According to DFT-PBEsol, SnGe4Te5 (space group Cm) (remark: doubtful: the gap is so narrow that the bands may be inverted) has a hole mass (harmonic mean over directions) of 0.069 m_e.
According to DFT (r2SCAN), a P substitutional on Sb (P_Sb) in La2AsSb (space group R-3m, no. 166) (1 out of 7) has a substitution energy of -0.4 eV.
At the DFT (r2SCAN) level, the Pt2HfO6 (10-10) surface (space group P-31m, no. 162) (13.5 Å slab) shows a work function of 5.9 eV.
At the HSE12 level, the NiPd2Pt2Fe5 (110) surface (space group P4mm, no. 99) (3.7 Å slab) shows a density of states within about 0.2 eV of the Fermi level of 0.222 states/eV per atom, a spin polarisation near the Fermi level of -12.02 % and a largest spin moment on one atom of 3.595 μB.
At the DFT (r2SCAN) level, the (10-10) surface of Pb2Sn2SeTe3 (space group R-3m) (5.1 Å film) shows an ionization potential of 4.7 eV.
According to r2SCAN+SOC, the SnZn2AuSr (100) surface (space group I4mm, no. 107) (6.7 Å slab) has a work function of 3.8 eV.
At the HSE06+D3(BJ) level, hexagonal Sb2Te (space group P-3m1) shows a density of states within about 0.4 eV of the Fermi level of 0.143 states/eV per atom.
According to optB88-vdW, a Te substitutional on Se (Te_Se) (site 2 of 4) in Ga5In3Se4S4 (space group P3m1, no. 156) (1 out of 12) has a computed widest gap near the Fermi level of 0.531 eV and a computed gap between filled and empty levels of 0.531 eV.
At the DFT-PBEsol level, a (010) film of Ta3Al (about 10 Å thick (on the ordered crystal's own axes), with Ga for the outermost Al) shows a density of states within about 0.2 eV of the Fermi level of 0.845 states/eV per atom.
At the OFR2 level, neutral Mn on the Rh site (Mn_Rh) in RhMnHf2 (space group P4/mmm, no. 123) (32-atom supercell, elemental reference states) (remark: doubtful: it includes the strain energy of another functional's geometry) shows a formation energy of 1.9 eV.
At the DFT (r2SCAN) level, Mg2NiS2O2 (space group Cmmm) shows a magnetic moment of 0.2 μB/atom.
According to DFT (LDA), plumboselite (Pb3SeO5) has a computed widest gap near the Fermi level of 2.476 eV and a computed gap between filled and empty levels of 2.476 eV.
According to DFT-PBEsol, PbAgCsF6 (space group P312, no. 149) (remark: doubtful) has a computed widest gap near the Fermi level of 2.718 eV.
At the DFT (r2SCAN) level, an Al substitutional on Sb (Al_Sb) in Ga2YSb (space group P4/mmm, no. 123) (1 out of 8) shows a substitution energy of 0.1 eV.
At the hybrid DFT (HSE06) level, a neutral Mg-on-In antisite in SrMg2InGe (space group I4mm) (25-atom cell, from the pure elements) (remark: doubtful: it includes the strain energy of another functional's geometry) shows a formation energy of 0.6 eV.
At the HSEsol level, an As substitutional on Si (As_Si) (6-fold site) in Ni12Zr2Si7 (space group P-3, no. 147) (1 out of 14) shows a density of states within about 0.4 eV of the Fermi level of 0.350 states/eV per atom.
According to r2SCAN+SOC, the PtIr5Sc6 (010) surface (space group Cmmm, no. 65) (13.3 Å slab) has a work function of 4.0 eV.
According to DFT-PBEsol, a 2D sheet of SnZrS2Se2 (space group Pmn2_1, no. 31) (N = 2 layers) has an electron affinity of 6.1 eV.
At the hybrid DFT (HSE06) level, a neutral Sb vacancy defect (Vac_Sb) (site 3 of 3) in a sheet of Sb6STe8 (supercell size: 30 atoms) (remark: doubtful) shows a work function of 5.6 eV.
At the hybrid DFT (HSE06) level, the Au2Pd6Zr (100) surface (space group C2/m, no. 12) (8.4 Å slab) shows a computed band gap of 0.0 eV.
At the DFT (LDA) level, the BiAl2SbO8 (100) surface (space group Cmmm, no. 65) (9.6 Å slab) (remark: doubtful: it includes the strain energy of another functional's geometry) shows a surface energy of 1.9 J/m2.
At the DFT (r2SCAN) level, the YLa2O3 (10-10) surface (space group P-3m1, no. 164) (12.1 Å slab) shows a surface energy of 1.1 J/m2.
At the DFT-PBEsol level, MgFe6Ge4 (space group R-3m) shows a density of states within about 0.4 eV of the Fermi level of 0.887 states/eV per atom, a spin polarisation near the Fermi level of -47.26 %, a shear modulus (Hill average) of 62.32 GPa, a Young's modulus (Hill average) of 163.9 GPa, an elastic constant C11 of 265.2 GPa and an elastic constant C12 of 112.5 GPa.
According to DFT (r2SCAN), the (010) surface of Sc3AsTe (space group P21/m) (3.9 Å film) has a mean distance to the nearest neighbour of 2.759 Å, a distance between the film's outermost nuclei of 3.331 Å and a shortest distance between two atoms of 2.614 Å.
According to r2SCAN+SOC, the (11-20) surface of Zn2InSb2 (space group P-3m1) (8.6 Å film) has a work function of 4.7 eV.
According to hybrid DFT (HSE06), a neutral native vanadium interstitial in VNbTa2O10 (space group Amm2, no. 38) (28-atom supercell, elemental reference states) has a formation energy of -3.7 eV.
According to r2SCAN+SOC, a neutral vanadium vacancy defect (Va_V) (site 1 of 2) in CuAuV4C2 (space group P-6m2, no. 187) (32-atom supercell, elemental reference states) has a formation energy of 3.5 eV.
At the hybrid DFT (HSE06) level, the Rh2O3(II)-type Fe2O3 (100) surface (10.3 Å slab) shows a magnetic moment of 2.0 μB/atom.
According to PET-MAD-S 1.6 (machine-learned potential), a neutral Te vacancy defect (Vac_Te) (site 1 of 6) in HgCd2Te3 (space group Cm, no. 8) (36-atom supercell, elemental reference states) has a formation energy of 2.8 eV.
According to DFT (r2SCAN), a slab cut parallel to the (010) plane of LaAcS4 (~8 Å thick, indexed on the ordered crystal's axes) has a computed band gap of 1.8 eV.
According to hybrid DFT (HSE06), the AlCuRh2 (110) surface (space group Fm-3m, no. 225) (6.3 Å slab) has a computed band gap of 0.0 eV.
At the PBEsol+DMFT level, a 2D sheet of TaFeTe3 (space group P2_1/m, no. 11) (N = 2 layers) shows a largest lasting moment of a d shell in the paramagnet of 1.898 μB and a largest instantaneous moment of a d shell of 2.351 μB.